Simulation summary

bare (111) face of Cu2O, surface Cu atom (bonded to O, and to O of the adsorbate; 0.6 Å below the adsorbate-free surface's top heavy atom; one of 2 alike) beside reacted hexafluoroacetylacetone (enol) (split into C5HF6O2 (on Cu) and H (on O)), areal coverage of 0.81 per square nanometer
functional: PBEsol ΔSCF on r2SCAN+rVV10 geometries
remark: its lab check passed, but had no case like this; another termination may be more stable; the surface is metastable, as it has a lower form; includes a rearrangement of the slab; other products may be lower; less sure for a transition metal in a compound
Cu 2p3/2 BE shift from the substrate signal: 0.23 eV